Simulation summary

formula & system & method & remark & closest N(ads)–Ir(surf) contact [angstrom] & intra-adsorbate N–H bond length [angstrom] \\
\hline
NH₂ on Ir(211) in the presence of preadsorbed acac (1.6 ligands/nm²) & 1.82 nm² cell, acac: acetylacetonate & rev-vdW-DF2 & the layer has a lower arrangement that the search missed; the search may have missed a lower arrangement of the layer & 2.08 & 1.02 \\